Computed values

At the rSCAN level, C4 Ge1 Si5 Sn2 in Pm, no. 6 (remark: doubtful: it includes the strain energy of another functional's geometry) shows an energy of mixing from Ge3Si5C4 and Sn3Si5C4 in the Pm structure of 57.36 meV/atom. According to GGA-PBE, C4 Ge2 Si5 Sn1 in Pm, no. 6 (remark: doubtful: the cell and its end members may not have kept one structure) has an energy of mixing from Ge3Si5C4 and Sn3Si5C4 in the Pm structure of 11.84 meV/atom.